When tetragonal N1 Pd1 Ti2 V1 in P4/mmm, No. 123 is calculated with r2SCAN, the average interband contribution to Im(ε) in the 800–2500 nm range is 30.
When rhombohedral Np1 Po1 in R-3m, No. 166 is calculated with r2SCAN+rVV10, the average interband contribution to Im(ε) in the 800–2500 nm range is 21.